| Compound | Case | Functional | Remark | Interplanar distance from the film's interfacial cation layer to the nearest electrode plane [angstrom] | Electrode rumpling (first atomic layer) [angstrom] | Q_Bader/A of the electrode's nearer half [e/nm²] | Mean Bader charge on the outermost oxygen atoms of the film [e] | Signed distance from the film's outermost cation plane to its outermost oxygen atom (outward positive) [angstrom] |
|---|---|---|---|---|---|---|---|---|
| short-circuited RuO2(100)/Hf0.5Zr0.5O2(001)/RuO2(100) capacitor with a polar Pca2_1 film and O-terminated electrodes | 8 cation planes thick, ordered alloy, rutile RuO2 strained to fit the film, abrupt single-domain model, polarization counted from cubic fluorite, with 1/2 O removed for each outermost cation at its top interface, polarized away from the top interface, at the interface that the polarization points away from | r²SCAN+rVV10 | not checked against measurements; the film reconstructed here | 1.55 | 0.30 | -3.20 | -1.16 | 1.09 |
| a shorted capacitor of polar (Pca21) Hf0.5Zr0.5O2 (111) between Pt(111) electrodes | 6 cation planes thick, ordered alloy, fcc Pt strained to fit the film, abrupt single-domain model, polarization counted from cubic fluorite, with Al in place of all the outermost cations and 1/2 O removed for each outermost cation at its top interface, polarized away from the top interface, at the interface that the polarization points toward | r²SCAN+rVV10 | not checked against measurements; an electrode reconstructed | 2.74 | 0.35 | -1.69 | -1.22 | 0.83 |
| short-circuited TiN(111)/Hf0.5Zr0.5O2(001)/TiN(111) capacitor with a polar Pca2_1 film and N-terminated electrodes | 8 cation planes thick, ordered alloy, rock-salt TiN strained to fit the film, abrupt single-domain model, polarization counted from cubic fluorite, with 1 O added for each outermost cation at its top interface, polarized away from the top interface, at the interface that the polarization points toward | r²SCAN+rVV10 | not checked against measurements; an electrode reconstructed; the film reconstructed here | 2.21 | 0.16 | -2.87 | -1.26 | 0.61 |
| shorted Hf0.5Zr0.5O2-based FeCAP (Pca21 phase, (111) orientation) with Rh(111) electrodes | 6 cation planes thick, ordered alloy, fcc Rh strained to fit the film, abrupt single-domain model, polarization counted from cubic fluorite, with 1/2 O added for each outermost cation at its top interface, polarized away from the top interface, at the interface that the polarization points toward | r²SCAN+rVV10 | not checked against measurements | 2.77 | 0.18 | -0.93 | -1.25 | 0.80 |